First-principles data

Formula	Symmetry	Case	Functional	Remark	Result
amorphous InGaZnO_x (In/Ga/Zn molar ratio 2/3/1)	-	O atom (bonded to 1 In, 2 Ga and 1 Zn; 3.75 Å from the defect) at interstitial H (charge -1; as H on metal; nearest metals Zn at 1.6 Å, Ga at 2.6 Å, Ga at 2.7 Å, Ga at 3.1 Å and Ga at 3.1 Å)	DFT (r2SCAN)	such values missed their lab check; a learned potential made the glass; usually not the lowest form at this charge; the sign means little, as η is near 1	quadrupole coupling C_Q of ¹⁷O -3.31 MHz; field-gradient asymmetry η 0.95
W	Im-3m, #229	substitutional silicon impurity (SiW)	RPBE on r²SCAN geometries	not checked against measurements	solution energy (against bulk Si) 0.44 eV
lanthanum and aluminum co-doped monoclinic ZrO2 (P21/c) on 3.12% and 3.12% of cation sites respectively, with 1.56% of O sites vacant for charge compensation	-	zero external stress, random alloy modelled by one Zr30LaAlO63 SQS	DFT (PBEsol)	-	mean static permittivity (at fixed strain) 21.2; lowest principal static permittivity (at fixed strain) 17.8; middle principal static permittivity (at fixed strain) 22.3; highest principal static permittivity (at fixed strain) 23.4
CuAu-type In0.5Ga0.5As	-	hydrogen–silicon complex (H_i–Si_Ga), In and Ga in alternate (001) planes (the real alloy is mostly random), charge 0, Cs symmetry, atom: the defect's H, with 1 Si as neighbours	DFT (r2SCAN)	-	single-atom (Einstein) wavenumber (stiffest axis, with all other atoms held) 1918 cm-1; single-atom (Einstein) wavenumber (middle axis, with all other atoms held) 893 cm-1; single-atom (Einstein) wavenumber (softest axis, with all other atoms held) 810 cm-1
a-Si3N4 slab terminated by NH2 (4.3 nm⁻²) and NH (4.3 nm⁻²)	-	reaction [C4H11N]* + MoO2Cl2 → [C4H11N]·MoO2Cl2 at a full inhibitor layer of butylamine (bound by BuNH2 → C4H11N*; 1.7 per nm²), less one molecule per cell,, surface cell area 1.16 nm², p = 10 Pa	transition-state theory on HSE06-D3(BJ)//r²SCAN+rVV10	not checked against measurements; its edge-sharing tetrahedra may be unusually reactive; one patch of a glass that a learned potential made; the reference layer relaxed to a lower form; the slab has a lower form; with estimated vibrations	log10 of the net rate per site in s⁻¹, ignoring competing reactions (250 °C) -8.0; log10 of the net rate per site in s⁻¹, ignoring competing reactions (400 °C) -3.7; log10 of the net rate per site in s⁻¹, ignoring competing reactions (550 °C) -2.9
B20 CoSi	P213	Pd on Co's site	DFT (PBEsol)	not checked against measurements	change in formation energy at a hydrostatic volume change of -1.5% 140 meV; change in formation energy at a hydrostatic volume change of +1.5% -134 meV; change in formation energy at -2% biaxial strain in the (001) plane 239 meV; change in formation energy at +2% biaxial strain in the (001) plane -206 meV; change in formation energy at -1% strain under uniaxial stress along [100] 41 meV; change in formation energy at +1% strain under uniaxial stress along [100] -39 meV
bare Ru(0001)	-	Si atom (in ClSi; bonded to Cl, and to 3 Ru of the surface) of reacted SiCl2 (split into ClSi (on Ru) and Cl (on Ru)), coverage 0.99 per nm²	r²SCAN ΔSCF on r²SCAN+rVV10 geometries	its lab check passed, but had no case like this; other products may be lower	core-level Si 2p3/2 binding energy (from the Fermi level, calibrated to one measured line) 99.35 eV
amorphous In-Ga-Zn oxide (In:Ga:Zn = 4:2:3)	-	H atom (neighbours Zn at 1.78 Å (which has 4 O); nearest O at 2.09 and 2.16 Å) with the most spin in its sphere at interstitial H (charge 0; as H on metal; nearest metals Zn at 1.8 Å, Ga at 2.6 Å, Zn at 2.8 Å, In at 2.8 Å and In at 3.1 Å)	LAK on r²SCAN geometries	a learned potential made the glass; the structure isn't a minimum in HSE06; this form is never the stable one in HSE06	net s spin on the atom (in its PAW sphere) 0.261 electrons
CH3C(CH3)O adsorbed on Mo(110)	-	-	detailed balance with unit sticking on rev-vdW-DF2	this method missed its lab check on binding energies	log10 of the desorption rate constant in s⁻¹ (200 °C) -1.8; log10 of the desorption rate constant in s⁻¹ (300 °C) 1.7; log10 of the desorption rate constant in s⁻¹ (400 °C) 4.1
clean (100)-oriented TiN surface	-	tetrakis(dimethylamido)molybdenum adsorbed on a full inhibitor layer of acetic acid (bound by AcOH → C2H3O2* + ½ H2; 5.6 per nm²), less one molecule per cell,, cell footprint 1.78 nm²	optB88-vdW//r²SCAN+rVV10	not checked against measurements; its electronic state is in doubt	molecular adsorption energy (negative if bound) -1.32 eV
a-InGaZnO4 at a low density of 5.53 g/cm³	-	O atom (bonded to 3 In; 2.88 Å from the defect) at interstitial H (charge -1; as H on metal; nearest metals In at 1.8 Å, In at 2.3 Å, Ga at 3.2 Å, Zn at 3.5 Å and Ga at 3.5 Å)	DFT (r2SCAN)	such values missed their lab check; a learned potential made the glass; usually not the lowest form at this charge	quadrupole coupling C_Q of ¹⁷O 5.27 MHz; field-gradient asymmetry η 0.13
amorphous HfF4 (a-HfF4)	-	reaction Hf(hfac)* + 3 F* → Hf vacancy + HfF3(hfac)(g) at a top Hf atom (originally bonded to 6 F), simulation cell with a 1.39 nm² cross-section parallel to the surface	r²SCAN+rVV10	not checked against measurements; one site of one small amorphous model	desorption energy of the etch product 3.50 eV
transition state of the gas-phase reaction Ru(EtCp)(dmpd) + Si(NH2)4 → Ru(NHSi(NH2)3)(dmpd) + EtCpH	-	singlet path; second reactant: a molecular model of an amino group; surface modeled: silicon nitride; EtCpH: 1-ethylcyclopentadiene, dmpd: 2,4-dimethylpentadienyl	ωB97X-D3(BJ)	another of the model's groups binds in the highest saddle, which may lie too low	Ru-C distance (breaking bond) 2.44 Å; Ru-C Mayer bond order (breaking bond) 0.78; H-N distance (breaking bond) 1.41 Å; H-N Mayer bond order (breaking bond) 0.29; Ru-N distance (forming bond) 2.14 Å; Ru-N Mayer bond order (forming bond) 0.47
gas-phase reaction SiH2I2 + H2O → SiH2I(OH) + HI	-	-	r²SCAN-D4//PBE0-D3(BJ)	not checked against measurements; the barrier from the reactants' complex may be much higher	activation enthalpy at 298 K (one step, from separated reactants) 33.7 kJ/mol
wurtzite AlN co-doped with 25% Mg and 25% Hf on the cation sublattice, with the dopants restricted to every other basal plane	-	variable-cell relaxation to zero stress, Al24Mg12Hf12N48 supercell	DFT (PBEsol)	-	longitudinal sound speed along c at open circuit 6.41 km/s
bare NiAl(110)	-	C atom (bonded to 2 H, N and C; one of 2 alike) of intact adsorbed HNEt2, coverage 1.08 per nm²	PBEsol ΔSCF on r²SCAN+rVV10 geometries	its lab check passed, but had no case like this; the hole is probably overscreened in this small cell	core-level C 1s binding energy (from the Fermi level, calibrated to one measured line) 285.98 eV
free-standing HfO2 slab (parent phase: antipolar orthorhombic Pbca, orientation: (001), cation layers: 6)	-	2 adsorbed H2O per face per 52 Å² surface unit cell, indices based on a 10.0 × 5.2 × 5.0 Å unit cell	LDA on r²SCAN+rVV10 geometries	not checked against measurements; sensitive to the arrangement of H	magnitude of the difference between its faces' vacuum levels 0.39 eV
bare Cu(111) surface	-	reaction MoCl5 → MoCl4* + Cl* at a full inhibitor layer of ethanol (bound by EtOH → C2H5O* + ½ H2; 4.7 per nm²), cell footprint 1.48 nm²	r²SCAN+rVV10	an unconfirmed saddle; the inhibitors move aside, over an unknown barrier	reacting Mo-Cl distance at the transition state 3.40 Å; reacting Cl-Cu distance at the transition state 2.40 Å
(2×1) reconstruction of clean Si(001)	-	band of the symmetric Si-Cl stretch of Cl bonded to Si (one mode per cell) at the reacting site after the step SiH2Cl2(g) → SiHCl2* + H* (at the two atoms of one dimer (bare Ge and bare Ge)), cell covering 2.4 square nanometres	DFT (PBEsol)	the product may have lower forms	mean length of the stretching bonds 2.055 Å
wurtzite GaN	-	vacancy–boron complex (VN–BGa), charge +3, atom: Ga with 3 N at 1.86 to 1.87 Å, 2.3 Å from the defect	PBEsol ΔSCF on r²SCAN geometries	such values missed their lab check, which had only other elements	core-level Ga 2p binding-energy shift (relative to the perfect crystal) 1.85 eV
a-HfO2/a-In2O3 stack	-	O atom (bonded to 3 In at 2.06 to 2.13 Å; 3.1 Å from the defect's centre; 2.8 Å into the amorphous In2O3 from the interface) at an O vacancy with added NH (charge 0; 1.0 Å into the amorphous In2O3 from the interface) in a stack	HSE06 ΔSCF	atoms' shifts narrowly missed their lab check; one small model of the interface	core-level O 1s binding-energy shift (relative to the mean line inside the amorphous In2O3 without the defect) 0.06 eV
β-Ga2O3 (C2/m) with Ce on 8.33% of the Ga sites (3.2×10²¹ cm⁻³)	-	periodic array of neutral dopants, site beside 6 O, at the undoped r2SCAN lattice, no spin-orbit coupling	DFT (r2SCAN)	the same calculation in HSE06 missed its lab check; dopant states pin the Fermi level, so the carrier count is an estimate	rise of the absorption edge (undoped host with as many electrons in rigid bands) 0.635 eV; optical effective mass (undoped host with as many electrons in rigid bands) 0.355 m_e; unscreened plasma energy (undoped host with as many electrons in rigid bands) 1.22 eV
scission of AlH2I* into AlH2* and I* on γ-TiAl(110) terminated by Al	-	-	harmonic transition-state theory on r²SCAN+rVV10//rev-vdW-DF2	the same calculation in rev-vdW-DF2 missed its lab check on barriers; a bond is so stretched that an adsorbate may be little more than its pieces; the slab's lower magnetic state isn't used	log10 of the forward rate constant in s⁻¹ (200 °C) 8.2; log10 of the forward rate constant in s⁻¹ (300 °C) 9.0; log10 of the forward rate constant in s⁻¹ (400 °C) 9.5
Ca/Si co-substituted wurtzite AlN with cation-site fractions of 4.17% Ca and 4.17% Si	-	cell relaxed to zero stress, single Al44Ca2Si2N48 SQS, lowest-energy polarization inversion path found with no imposed uniformity, 48 f.u.	DFT (LDA)	not checked against measurements	switching barrier 88.1 meV per formula unit